First-principles data

| compound | theory | remark | density of the dielectric [g/cc] | gate dielectric optical permittivity ε_opt |
|---|---|---|---|---|
| a-Zr0.9Sc0.1O1.19N0.51 on gallium nitride | DFT-r2SCAN | a learned potential made the glass | 5.243 | 5.510 |